We ran vdW-DF2 on HBr on an otherwise clean Pd(111) surface (coverage 0.95 per nm², reacted: split into Br (on Pd) and H (on Pd), 1 Br-H bond opened) and found that its shortest Br(adsorbate)-Pd(surface) bond length is 2.67 Å.